DFT results

According to HSE06, Si_{O} in monoclinic zirconium(IV) oxide (on the 4e site with 3 Zr + 1 O neighbours at a mean 2.21 Å, with the pure elements as reservoirs) (remark: an unsure finite-size correction; not checked against measurements) has a formation energy (EF = Eg/2) of 3.95 eV, a most stable charge state with the Fermi level at midgap of 6 e and an energy of formation for net charge +6 with the electron chemical potential at the VBM of -11.85 eV. According to HSE06 on r2SCAN geometries, a Zn atom (bonded to 4 O at 1.89 to 2.07 Å) in amorphous Ga-Zn-O with Ga:Zn = 1:2 (defect-free, quenched sample 2) (remark: such values missed their lab check; a learned potential made the glass; the sign means little, as η is near 1) has a nuclear quadrupole coupling constant C_Q of ⁶⁷Zn of 22.5 MHz. At the transition-state theory on r2SCAN+rVV10 level, the ligand transfer F* + AlCl3 → Cl* + AlFCl2, which hands Cl to a top Zr atom (originally bonded to 6 F) on ZrF4(100) in the β phase (1.54 nm² cell) (remark: this method missed its lab check on barriers; a higher saddle may lie on the way; a lower path may exist; the products lie above the transition state) shows a log10 of the unimolecular rate constant in s⁻¹ at 150 °C, adsorbed state to transition state of 12.0, a log10 of the unimolecular rate constant in s⁻¹ at 250 °C, adsorbed state to transition state of 12.1 and a log10 of the unimolecular rate constant in s⁻¹ at 350 °C, adsorbed state to transition state of 12.2. According to ωB97X-D3(BJ), gaseous AsH(CF3)⁻ (singlet, anion of: hydrido(trifluoromethyl)arsenic) has a d(As–H) of 1.528 Å, a d(As–C) of 1.986 Å and a C–As–H valence angle of 90 degrees.